The (0001) surface of Mg2Pd4InSn (R-3m) was studied in r2SCAN, where its E$_{surf}$ equals 1.20 J m-2. Within r2SCAN+rVV10, the (011) surface plane of orthorhombic CsPbBr$_{3}$ (remark: perhaps lowered by a distortion) is found to have an E$_{surf}$ of 0.28 J m-2. The (0001) surface plane of Sc$_{7}$Zr$_{2}$N$_{6}$ (P$\bar{3}$1m) was studied in r2SCAN+rVV10, where its E$_{surf}$ equals 1.73 J m-2. Within r2SCAN, the (110) surface plane of TiPd$_{2}$Be (Fm$\bar{3}$m) is found to have an E$_{surf}$ of 1.67 J m-2. The (001) surface of Ca4LaAsTe4 (I4/m) was studied in r2SCAN+rVV10, where its E$_{surf}$ equals 0.50 J m-2. Within r2SCAN, the (118) surface plane of Li$_{3}$Ta$_{8}$Os$_{3}$Ir$_{5}$Sn$_{5}$Ge$_{3}$ (Pmm2) (remark: may be polar) is found to have an E$_{surf}$ of 2.24 J m-2. The (001) surface of Ag4In4(TeO4)(SO4)7 (Cm) was studied in r2SCAN, where its E$_{surf}$ equals 0.33 J m-2. The (0001) surface plane of CaHf$_{2}$Be$_{3}$ (R$\bar{3}$m) was studied in r2SCAN, where its E$_{surf}$ equals 0.52 J m-2.